Simulation summary

The Clᵢ defect in orthorhombic silicon carbodiimide nitride (Si₂CN₄) (#41) was studied in r2SCAN (remark: the spin is unsure; a lower state may be missing; this charge state isn't settled), where its local magnetic moment on the Cl atom in charge state 0, within its PAW sphere equals 0.48 Bohr magnetons.